Simulation summary

- Mg diffusion along the coincidence-site-lattice interface between Cu(111) and β-Si3N4(0001), matched at 9:1 surface cells, rotated by 0°, Si3N4 strained by -0.3% and -0.3%: PBEsol (remark: the same calculation in r2SCAN missed its lab check; an idealized interface; may depend on the cell's width) interstitial or interstitialcy Mg defect energy, with the most stable Mg state there as zero 0.33 eV